(01-12) hexagonal TaN surface (P-6m2), WC structure type, 16.3 Å relaxed slab, surface cell 1×1, cleavage spacing 0.42 Å, N/Ta terminated faces, at the Ta-terminated surface the outermost Ta atom / DFT-r2SCAN (remark: r2SCAN probably overstates the clean faces' magnetism) / outward displacement from the bulk site: -0.11 Å / lateral displacement from the bulk site: 0.01 Å / Bader charge: 0.97 e / shortest Ta-N distance: 2.119 Å / atomic magnetic moment: 0.46 μB
cubic W (Im-3m), step edge parallel to [0-11] (vicinal tilt toward (100)) between (211) terraces, average over 12-fold coordinated W atoms (neighbors within 3.28 Å) on the stepped (12 5 5) surface with 15.5 Å wide terraces and unreconstructed single-layer steps / DFT-PBEsol / outward displacement from the bulk site (normal to the vicinal surface): 0.02 Å / mean change in its bond lengths from the bulk: -0.8 % / centre of its occupied d states (relative to the Fermi level): -2.70 eV
hexagonal Co (P6_3/mmc), ledge along [-12-10] on the (10-10)-oriented surface, (20-21) vicinal slab, no reconstruction, step height 1 layer, terrace width 7.9 Å, short first interlayer spacing on the terrace, second-lowest-energy step-edge termination (PBEsol), minimum coordination number 6 at Co, evaluated at the Co site of coordination number 8 within 2.92 Å / DFT-PBEsol / outward displacement from the bulk site (normal to the vicinal surface): -0.06 Å / mean change in its bond lengths from the bulk: -1.2 % / centre of its occupied d states (relative to the Fermi level): -2.07 eV / atomic magnetic moment: 1.78 μB
cubic TiN (Fm-3m), open step along [11-2] on the Ti-terminated (111) surface, unreconstructed, one layer high, from the vicinal (7 11 9) surface with terraces 13.4 Å wide, lowest-energy edge termination in PBEsol at midway chemical potentials, whose least coordinated atom is Ti with 3 neighbours, with 1 more N atom per period than the crystal and its terraces would have, mean over the Ti atoms with 3 neighbours within 2.53 Å / DFT-PBEsol / outward displacement from the bulk site (normal to the vicinal surface): -0.12 Å / mean change in its bond lengths from the bulk: -4.3 % / centre of its occupied d states (relative to the Fermi level): -2.57 eV
(110) cubic HfC surface (Fm-3m), bulk cleaved between layers separated by 1.64 Å, 16.4 Å slab with Hf and C in each outermost layer, after relaxation in the 1×1 cell, Hf lying 1.55 Å inward of the outermost atom / DFT-r2SCAN / outward displacement from the bulk site: 0.04 Å / lateral displacement from the bulk site: 0.00 Å / Bader charge: 1.99 e / shortest Hf-C distance: 2.256 Å